DFT results

Compound & Space group & System & Theory & Metastable transition level ε(-/2-) measured from the VBM [eV] & Metastable transition level ε(-/2-) measured down from the CBM [eV] \\
\hline
polar orthorhombic HfO2 & Pca21, orthorhombic & In_Hf & hybrid DFT (HSE06) & 6.03 & 0.05 \\